Simulation summary

We ran r2SCAN on MnRu5Al6 in #65 and found that its nearest neighbours (Ru–Al) is 2.52 Å and its nearest neighbours (Mn–Al) is 2.64 Å. When CsCrF6 in #166 is calculated with r2SCAN+U, the nearest neighbours (Cr–F) is 1.77 Å and the nearest neighbours (Cs–F) is 3.11 Å. We ran r2SCAN on Rb3CuSi4 in Pmmn and found that its nearest neighbours (Cu–Si) is 2.38 Å and its nearest neighbours (Rb–Cu) is 3.45 Å. When FeIrPt2 in #65 is calculated with r2SCAN, the nearest neighbours (Fe–Ir) is 2.71 Å and the nearest neighbours (Pt–Pt) is 2.71 Å. We ran r2SCAN+rVV10 on Y4SiSb2 in #122 and found that its nearest neighbours (Y–Si) is 2.87 Å and its nearest neighbours (Y–Sb) is 3.03 Å. We ran r2SCAN on Ru2NbIn in #225 and found that its nearest neighbours (Ru–In) is 2.75 Å and its nearest neighbours (Ru–Nb) is 2.75 Å. We ran r2SCAN+U on Ba2Sr6Cu5Co3O24 in #3 and found that its nearest neighbours (Co–O) is 1.81 Å, its nearest neighbours (Cu–O) is 1.91 Å, its nearest neighbours (Sr–O) is 2.62 Å and its nearest neighbours (Ba–O) is 2.71 Å. We ran r2SCAN on Sc4TaRh5 in #123 and found that its nearest neighbours (Ta–Rh) is 2.72 Å and its nearest neighbours (Sc–Rh) is 2.76 Å. When MnHfO3 in R-3 is calculated with r2SCAN+U, the nearest neighbours (Hf–O) is 2.03 Å and the nearest neighbours (Mn–O) is 2.15 Å. We ran r2SCAN+rVV10 on SrCaNiZn in #160 and found that its nearest neighbours (Ni–Zn) is 2.41 Å, its nearest neighbours (Ca–Zn) is 3.03 Å and its nearest neighbours (Sr–Ni) is 3.19 Å. When CaIr6Ge3Si in #187 is calculated with r2SCAN, the nearest neighbours (Ir–Si) is 2.44 Å, the nearest neighbours (Ir–Ge) is 2.45 Å and the nearest neighbours (Ca–Ge) is 3.06 Å. We ran r2SCAN on ordered Ta0.25Nb0.75C in #65 and found that its nearest neighbours (Ta–C) is 2.22 Å and its nearest neighbours (Nb–C) is 2.24 Å. When Ti4CAs2 in #55 is calculated with r2SCAN, the nearest neighbours (Ti–C) is 2.03 Å and the nearest neighbours (Ti–As) is 2.55 Å. We ran r2SCAN+U on LiMnGeO4 in #74 and found that its nearest neighbours (Ge–O) is 1.90 Å, its nearest neighbours (Mn–O) is 1.94 Å and its nearest neighbours (Li–O) is 1.98 Å. We ran r2SCAN on Sr2Au4ZnIn3 in P-4m2 and found that its nearest neighbours (Au–In) is 2.70 Å, its nearest neighbours (Au–Zn) is 2.71 Å and its nearest neighbours (Sr–Au) is 3.58 Å. When magnesium selenate in #63 is calculated with r2SCAN, the nearest neighbours (Se–O) is 1.62 Å and the nearest neighbours (Mg–O) is 2.02 Å. We ran r2SCAN on ScRhIrGa in #216 and found that its nearest neighbours (Rh–Ga) is 2.69 Å and its nearest neighbours (Sc–Ir) is 2.69 Å. We ran r2SCAN on TmCo4B in #191 and found that its nearest neighbours (Co–B) is 2.04 Å, its nearest neighbours (Co–Co) is 2.40 Å, its nearest neighbours (Tm–B) is 2.87 Å and its nearest neighbours (Tm–Co) is 2.87 Å. When ZrCo2Pt in P4/mmm is calculated with r2SCAN, the nearest neighbours (Co–Co) is 2.72 Å and the nearest neighbours (Zr–Pt) is 2.72 Å. We ran r2SCAN on VPt9Zn2 in #123 and found that its nearest neighbours (Pt–Pt) is 2.72 Å, its nearest neighbours (Pt–Zn) is 2.72 Å and its nearest neighbours (V–Pt) is 2.72 Å. We ran r2SCAN on Hf4Bi2AsP in #164 and found that its nearest neighbours (Hf–P) is 2.58 Å, its nearest neighbours (Hf–As) is 2.65 Å and its nearest neighbours (Hf–Bi) is 2.99 Å. We ran r2SCAN+rVV10 on Na3BaSr2Sb2As in #38 and found that its nearest neighbours (Na–As) is 3.03 Å, its nearest neighbours (Na–Sb) is 3.16 Å, its nearest neighbours (Sr–As) is 3.26 Å and its nearest neighbours (Ba–As) is 3.37 Å. We ran r2SCAN on Hf5ZnBi3 in #193 and found that its nearest neighbours (Hf–Zn) is 2.73 Å, its nearest neighbours (Hf–Hf) is 2.92 Å and its nearest neighbours (Hf–Bi) is 2.99 Å. When Sr3Ga4Al2 in #187 is calculated with r2SCAN, the nearest neighbours (Al–Al) is 2.52 Å, the nearest neighbours (Ga–Al) is 2.52 Å, the nearest neighbours (Ga–Ga) is 2.52 Å and the nearest neighbours (Sr–Ga) is 3.46 Å. When AgTeSe in #107 is calculated with r2SCAN+rVV10, the nearest neighbours (Te–Se) is 2.64 Å, the nearest neighbours (Ag–Se) is 2.81 Å and the nearest neighbours (Ag–Te) is 2.82 Å. We ran r2SCAN+U+rVV10 on Cu3(TeO3)2Br2 in #12 and found that its nearest neighbours (Te–O) is 1.84 Å, its nearest neighbours (Cu–O) is 1.90 Å and its nearest neighbours (Cu–Br) is 2.46 Å. When Rb3CmO4 in #13 is calculated with r2SCAN, the nearest neighbours (Cm–O) is 2.06 Å and the nearest neighbours (Rb–O) is 2.70 Å. We ran r2SCAN+rVV10 on C20H20Br4I2N4 in #2 and found that its nearest neighbours (C–H) is 1.08 Å, its nearest neighbours (C–N) is 1.34 Å, its nearest neighbours (C–C) is 1.38 Å, its nearest neighbours (C–Br) is 1.90 Å and its nearest neighbours (C–I) is 2.15 Å. We ran r2SCAN+rVV10 on Nb2TeSe3 in P-6m2 and found that its nearest neighbours (Nb–Se) is 2.62 Å and its nearest neighbours (Nb–Te) is 2.78 Å. We ran r2SCAN on AcNiZn2 in Cmcm and found that its nearest neighbours (Ni–Zn) is 2.53 Å and its nearest neighbours (Ac–Ni) is 2.85 Å. We ran r2SCAN+U on K3Cr3TiO8 in #166 and found that its nearest neighbours (Ti–O) is 1.98 Å, its nearest neighbours (Cr–O) is 2.01 Å and its nearest neighbours (K–O) is 2.66 Å. We ran r2SCAN on Pt5GaSb in #123 and found that its nearest neighbours (Pt–Sb) is 2.69 Å, its nearest neighbours (Pt–Ga) is 2.76 Å and its nearest neighbours (Pt–Pt) is 2.76 Å.